r²SCAN predicts that an O atom (bonded to 1 In, 1 Ga and 2 Zn; 3.30 Å from the defect) at interstitial H (charge -1; as H on metal; nearest metals Ga at 1.7 Å, Zn at 1.7 Å, Zn at 3.4 Å, In at 3.6 Å and Zn at 3.6 Å) in low-density amorphous InGaZnO<sub>4</sub> (4.75 g/cm³) (remark: not checked against measurements; a learned potential made the glass; usually not the lowest form at this charge; without the cell's charged background, about 0.2 eV higher per unit of positive charge; with the core hole its sign may differ) has an initial-state O 1s binding-energy shift (relative to its element's mean in the defect-free film) of 0.14 eV and an initial-state O 1s binding-energy shift (relative to the same atom without the defect) of -0.15 eV.